Computed values

## Ce3Pd5Si [Imma]
r2SCAN results
remark: the magnetic order is undecided
maximum on-site magnetic moment: 0.94 Bohr magnetons
saturation magnetization: 0.06 T
magnitude of the spin polarization at the Fermi level: 13 %
energetic preference for ferromagnetism over the lowest-lying alternative ordering: -2 meV per magnetic atom

## MnUO4 [Imma]
r2SCAN+U results
maximum on-site magnetic moment: 4.12 Bohr magnetons
saturation magnetization: 0.75 T
energetic preference for ferromagnetism over the lowest-lying alternative ordering: 5 meV per magnetic atom

## LiCaCrF6 [P-31c]
r2SCAN+U results
remark: the magnetic order is undecided
maximum on-site magnetic moment: 2.41 Bohr magnetons
saturation magnetization: 0.32 T
energetic preference for ferromagnetism over the lowest-lying alternative ordering: 0.0 meV per magnetic atom

## YNb2O6 [C2/m]
r2SCAN+rVV10 results
maximum on-site magnetic moment: 0.21 Bohr magnetons
saturation magnetization: 0.00 T
magnitude of the spin polarization at the Fermi level: 0.00 %
energetic preference for ferromagnetism over the lowest-lying alternative ordering: -5 meV per magnetic atom